First-principles data

LMBJ run on Ca2MnSnSe4 in P2/m finished: largest local spin magnetic moment μ_spin = 4.349 μ_B
DFT-LDA run on Cs₂LiFeCl₆, (110) film, roughly 14 Å in thickness, outermost Cl sites occupied by Br finished: largest local spin magnetic moment μ_spin = 3.809 μ_B
DFT (PBEsol) run on CuPN₂ in I4̄2d, molybdenum incorporated on the phosphorus sublattice, 25% Mo doping (remark: doubtful: differences from other cells or methods may come from unequal k-meshes, smearings or other settings) finished: largest local spin magnetic moment μ_spin = 0.450 μ_B
DFT (r2SCAN) run on ZrMnRh₂ in P4/mmm, neutral rhodium vacancy defect, periodic cell with 32 atoms (remark: not the ground state; doubtful: the result may have an error that comes from the set-up or the analysis) finished: largest local spin magnetic moment μ_spin = 4.163 μ_B
r2SCAN+rVV10 run on TaFe4Al3 in P4/mmm, neutral Ta-on-Al antisite (next to 5 Al, 8 Fe and 1 Ta), 32-atom cell (remark: doubtful) finished: largest local spin magnetic moment μ_spin = 2.073 μ_B
optPBE-vdW run on CmCl₃ in P6₃/m, (0001) surface plane, thickness t = 6.2 Å finished: largest local spin magnetic moment μ_spin = 6.758 μ_B
LDA+U run on RbMnO₂ in P1̄ (remark: not the ground state) finished: largest local spin magnetic moment μ_spin = 3.778 μ_B
hybrid DFT (HSE06) run on Ruddlesden-Popper Sr₂TiO₄ in I4/mmm, manganese incorporated on the titanium sublattice, site fraction 1/5 (remark: doubtful: differences from other cells or methods may come from unequal k-meshes, smearings or other settings) finished: largest local spin magnetic moment μ_spin = 2.728 μ_B
HISS run on NbV₃O₈ in Pm finished: largest local spin magnetic moment μ_spin = 1.484 μ_B
DFT (r2SCAN) run on Eu₂RuH₆ in Fm3̄m, (110) surface plane, thickness t = 10.4 Å finished: largest local spin magnetic moment μ_spin = 6.569 μ_B
WC run on FeBi₂F₈ in C2/m, (001) surface plane, thickness t = 8.8 Å finished: largest local spin magnetic moment μ_spin = 3.530 μ_B
r2SCAN+rVV10 run on La₃MnGaS₇ in P6₃ (remark: not the ground state) finished: largest local spin magnetic moment μ_spin = 4.399 μ_B
DFT (r2SCAN) run on EuHfS3 in Pnma, (001) surface, 12.9 Å film finished: largest local spin magnetic moment μ_spin = 6.854 μ_B
r2SCAN+rVV10 run on VOF in P4₁2₁2 finished: largest local spin magnetic moment μ_spin = 1.643 μ_B
vdW-DF-C09 run on BaCoTaO5 in C2/c, (110) surface, 10.6 Å film finished: largest local spin magnetic moment μ_spin = 2.809 μ_B
PBEsol+U run on melilite-type Ba₂CuGe₂O₇, (100) surface plane, thickness t = 12.7 Å finished: largest local spin magnetic moment μ_spin = 0.686 μ_B
EV93 run on GdAlO₃ perovskite in Pnma finished: largest local spin magnetic moment μ_spin = 6.757 μ_B; vs observed: ordered moment = 6.1 μB (for Gd, below 0.83 of the Néel temperature, neutron diffraction)
hybrid DFT (HSE06) run on La2NiRuO6 in P21/c, (010) surface, 8.5 Å film finished: largest local spin magnetic moment μ_spin = 1.740 μ_B
HSE12 run on FeCo5 in P4/mmm, (110) surface, 10.4 Å film finished: largest local spin magnetic moment μ_spin = 3.360 μ_B
hybrid DFT (HSE06) run on KMnF₃, (100) film, slab thickness of about 9 Å (remark: not the ground state) finished: largest local spin magnetic moment μ_spin = 4.446 μ_B
HSEsol run on ZnVAlO4 in Imma finished: largest local spin magnetic moment μ_spin = 1.651 μ_B
DFT (r2SCAN) run on MnBiVO₅ in P1 finished: largest local spin magnetic moment μ_spin = 4.240 μ_B
DFT (r2SCAN) run on wolframite-type MgWO₄, molybdenum incorporated on the magnesium sublattice, site fraction 1/4 (remark: doubtful: two programs disagree under PBEsol) finished: largest local spin magnetic moment μ_spin = 1.869 μ_B
PBEsol+SOC run on CuFe4NiO8 in C2/m (remark: doubtful: the moment doesn't fit the electron count, so bands are partly filled on this k-mesh) finished: largest local spin magnetic moment μ_spin = 3.546 μ_B, largest orbital moment magnitude on any atom = 0.141 μ_B